Mg₂Cd₂Te₃Se (C2, #5); r²SCAN+rVV10; shear modulus: 14 GPa; modulus of elasticity in tension: 38 GPa
Ba2MgTeO6 (Fm-3m); DFT (r2SCAN); shear modulus: 80 GPa; modulus of elasticity in tension: 198 GPa